First-principles data

According to r²SCAN, a (010)-oriented surface of SrCaAuAl (#38) (4.4 Å thin film) (remark: doubtful) has a density of states within about 0.2 eV of the Fermi level of 0.639 states/eV per atom.
At the optB88-vdW level, a (110)-oriented surface of IrPdCuGa (#216) (4.2 Å thin film) shows a work function of 5.17 eV.